Simulation summary

According to r2SCAN, an O vacancy with added NH near the interface of amorphous HfO2 on amorphous SiO2 (0.3 Å into the amorphous HfO2 from interface 1) (remark: one site in one model; the glass itself may hold the carrier; includes a wider rearrangement of the stack; the same calculation in HSE06 missed its lab check) has a transition level above valence band of amorphous HfO2 (0/-2) of 3.82 eV.

According to HSE06, interstitial O near the interface of amorphous HfO2 on amorphous Al2O3 (3.2 Å into the amorphous HfO2 from interface 2, bonded to 1 Al + 1 Hf + 1 O at charge +2, bonded to 1 Al + 2 Hf at charge -2) (remark: one site in one model; the glass itself may hold the carrier; includes a wider rearrangement of the stack; not converged with the cell's size; its depth differs with its charge; this method missed its lab check) has a transition level above valence band of amorphous HfO2 (+2/+1) of 0.60 eV, a transition level below conduction band of amorphous HfO2 (+2/+1) of 4.95 eV, a transition level above valence band of amorphous Al2O3 (+2/+1) of 0.34 eV and a transition level below conduction band of amorphous Al2O3 (+2/+1) of 5.09 eV.

According to HSE06+D3(BJ), W_Hf near the amorphous HfO2/WSe2 monolayer heterointerface (at a depth of 2.7 Å in amorphous HfO2 from interface 1, 7-fold coordinated by O) (remark: one site in one model; one charge is only metastable; the glass itself may hold the carrier; includes a wider rearrangement of the stack; not converged with the cell's size; this method missed its lab check) has a transition level above valence band of amorphous HfO2 (-1/-2) of 4.51 eV and a transition level below conduction band of amorphous HfO2 (-1/-2) of 1.04 eV.

At the HSE06 level, interstitial O near the HfO2/Ge(001) interface (0.5 Å into the Ge from interface 1, the upper (001) face of Ge against HfO2, bonded to 2 Ge at charge +2, bonded to 1 Ge + 1 Hf at charge -2) (remark: one site in one model; one charge is only metastable; includes a wider rearrangement of the stack; the defect moves or rebonds away from this site; not converged with the cell's size; its depth differs with its charge; this method missed its lab check) shows a transition level above valence band of amorphous HfO2 (0/-2) of 2.86 eV and a transition level below conduction band of amorphous HfO2 (0/-2) of 2.69 eV.